GGA-PBEsol run on manganese iron cobalt phosphide (Mn3FeCo4P4) (Pm, monoclinic) finished: average distance between Mn and its 13 nearest neighbours = 2.592 Å, average distance between Fe and its 13 nearest neighbours = 2.583 Å